Calculated properties

GGA-PBEsol predicts that TlI-type AgCl (Cmcm, no. 63) (remark: doubtful: it includes the strain energy of another functional's geometry) has an E − E$_{rocksalt}$ of 17.73 meV per atom.
revTPSS gives hexagonal GeSe (P6$_{3}$/mmc, no. 194) (remark: doubtful: it includes the strain energy of another functional's geometry) an E − E$_{rocksalt}$ of 65.84 meV per atom.
PET-MAD-S 1.6 (machine-learned potential) predicts that orthorhombic GeS (Ibam, no. 72) (remark: doubtful: it includes the strain energy of another functional's geometry) has an E − E$_{rocksalt}$ of -20.55 meV per atom.
SevenNet-0 (machine-learned potential) predicts that wurtzite LiF has an E − E$_{rocksalt}$ of 7.31 meV per atom.